r²SCAN gives Co at the Σ13 (431)[-111] STGB in fcc Cu (solute at the Cu site with the most free volume, 1 atom per 0.98 nm²) (remark: this method missed its lab check) an E_seg vs. substitutional solute in bulk Cu (E_seg < 0: segregation favored) of 0.01 eV.